According to DFT (PBEsol), a (10-10)-oriented hexagonal CaIrSn surface (P-62m, hexagonal) (18.6 Å film) has an electron work function of 3.00 eV. According to PBEsol+DMFT, Sr4TiRuO8 (Cmmm) has a largest screened d-shell local moment in the paramagnetic phase of 1.653 μ_B and a max. d-shell μ_inst of 2.023 μ_B.